compound, symmetry, system, theory, remark, result
stannite Cu2HgGeS4, -, "As dopant on a Hg site, 1/4 substitution", HSE06 hybrid DFT, -, computed gap between the highest occupied and lowest unoccupied levels 0.000 eV
potassium niobium oxide KNbO3, P4mm, "Ge dopant on a Nb site, 1/8 substitution", CAM-B3LYP, -, computed gap between the highest occupied and lowest unoccupied levels 0.000 eV; net spin magnetization integrated over the cell 1 μB; largest single-site spin moment (m_max) 0.324 μB
cesium bismuth oxide CsBiO2, C2/c, "neutral interstitial Cu atom, 32-atom host supercell", r2SCAN meta-GGA, -, computed gap between the highest occupied and lowest unoccupied levels 0.698 eV
indium gallium aluminum arsenide In3Ga2AlAs6, Pm, "neutral Ga interstitial, 24-atom host supercell", HSE06 hybrid DFT, -, computed gap between the highest occupied and lowest unoccupied levels 0.000 eV
In6P4AsSb, C2, "neutral P vacancy (site 2 of 4), 36-atom host supercell", SCAN+rVV10, -, computed gap between the highest occupied and lowest unoccupied levels 0.000 eV
Sn3Ge3Si8, R3m, "As dopant on a Ge site (site 3 of 3), 1/9 substitution", HSE06 hybrid DFT, -, computed gap between the highest occupied and lowest unoccupied levels 0.000 eV
copper cadmium tin telluride Cu2CdSnTe4, I-42m, "Na dopant on a Cu site, 1/8 substitution", HSE06 hybrid DFT, -, computed gap between the highest occupied and lowest unoccupied levels 0.723 eV
indium gallium aluminum arsenide In4GaAl2As7, R3m, "neutral Al vacancy (site 2 of 2), 42-atom host supercell", HSE06 hybrid DFT, -, computed gap between the highest occupied and lowest unoccupied levels 0.000 eV
scandium vanadium aluminum oxide Sc2VAlO6, R3, "N dopant on an O site (site 2 of 2), dopant: N, 4.17%", r2SCAN meta-GGA, -, computed gap between the highest occupied and lowest unoccupied levels 0.825 eV
pyrite-type SnO2, Pa-3, "Mo dopant on a Sn site, dopant: Mo, 6.25%", r2SCAN meta-GGA, "doubtful: the run may have ended in a false, metastable or unconverged electronic or spin state", computed gap between the highest occupied and lowest unoccupied levels 0.000 eV
In3GaPSb3, P1, -, DFT-LDA, "doubtful: the k-points may have missed a band edge, or a crossing of bands", computed gap between the highest occupied and lowest unoccupied levels 0.118 eV
In2Ga3As3Sb2, Cm, -, DFT-LDA, -, computed gap between the highest occupied and lowest unoccupied levels 0.000 eV